a rhombohedral SnGeSeTe(11$\bar{2}$0) slab in No. 160 (4.2 Å thick film) was studied in HSEsol, where its computed E$_{gap}$ equals 1.4 eV.
Within r2SCAN, tetragonal RuNi$_{4}$Al$_{5}$ in No. 83 is found to have a computed E$_{gap}$ of 0.0 eV.